{"formula": "Mg3CoO4", "sg": "I-43m", "xc": "r²SCAN+U", "shear modulus μ [GPa]": 118, "Young's modulus E [GPa]": 289}
{"formula": "tetragonal Ti₂CO", "sg": "I4₁/amd, tetragonal", "case": "(100) surface", "xc": "the study of adsorption in HSE06 (starting from r²SCAN's structures)", "HSE06 adsorption energy of H [eV]": -0.13}
{"formula": "tetragonal TaMnAl₆", "sg": "P4/mmm, tetragonal", "xc": "r²SCAN", "shear modulus μ [GPa]": 98, "Young's modulus E [GPa]": 232}
{"formula": "monoclinic LiSr₁₅(O₂)₁₆", "sg": "C2, monoclinic", "xc": "r²SCAN0", "mean atomic volume [Å^3/atom]": 13.7}
{"formula": "orthorhombic Ba₂Ni₂CuN₂", "sg": "Cmce, orthorhombic", "xc": "r²SCAN", "theoretical density [g/cc]": 5.82, "ΔE vs. competing phases [meV per atom]": 46, "E_coh [eV/atom]": 4.28, "density of states at the Fermi level [per eV per atom]": 0.30}
{"formula": "M'-DyTaO₄", "xc": "r²SCAN", "theoretical density [g/cc]": 9.24, "ΔE vs. competing phases [meV per atom]": -71}
{"formula": "monoclinic Y₄Pt₉Al₂₄", "sg": "C2/m, monoclinic", "xc": "r²SCAN", "magnetic moment [Bohr magnetons per atom]": 0.00}
{"formula": "triclinic GdBi₁₅Te₁₆Se₁₆", "sg": "P1, triclinic", "xc": "r²SCAN+rVV10", "theoretical density [g/cc]": 7.24, "ΔE vs. competing phases [meV per atom]": 54, "E_coh [eV/atom]": 2.98}
{"formula": "Zr2CuBi3", "sg": "P-4m2", "case": "(001) surface", "xc": "the study of adsorption in HSE06+D4 (starting from r²SCAN's structures)", "H adsorption energy (HSE06+D4) [eV]": -0.46, "S adsorption energy (HSE06+D4) [eV]": -1.20, "hydrogen adsorption energy minus sulfur adsorption energy using HSE06 with the D4 dispersion correction [eV]": 0.74}
{"formula": "V3Ni10Zn", "sg": "C2/m", "case": "(11-2) surface, no spin", "xc": "r²SCAN", "work function Φ [eV]": 5.08}
{"formula": "monoclinic TlAlS₂", "sg": "C2/c, monoclinic", "xc": "HSE06", "theoretical band-gap energy [eV]": 2.52}
{"formula": "BaLa4Ce4N10", "sg": "P2/m", "xc": "a learned potential, on a structure that the potential relaxed and DFT didn't", "V_MLIP (MLIP-relaxed geometry, not DFT-relaxed) [Å^3/atom]": 18.51, "MLFF formation energy E_form of the MLFF-optimised structure without DFT re-optimisation [eV/atom]": -1.349, "MLIP energy above competing phases (MLIP-relaxed structure, no DFT relaxation) [meV per atom]": 60}
{"formula": "rhombohedral Y₂MgTe₄", "sg": "R3̄m, rhombohedral", "xc": "r²SCAN+rVV10", "mean atomic volume [Å^3/atom]": 32.1}
{"formula": "Zr9C4O2", "sg": "P-3c1", "xc": "r²SCAN", "mean atomic volume [Å^3/atom]": 15.1}
{"formula": "cubic Ba₂NiNbO₆", "sg": "Fm3̄m, cubic", "xc": "r²SCAN+U", "formation energy per atom [eV/atom]": -2.69}
{"formula": "monoclinic GdLuSiO₅", "sg": "P2₁/c, monoclinic", "xc": "PBEsol, at the excited state's structure", "depth of the Ce³⁺ 5d level below the conduction band minimum [eV]": 0.67}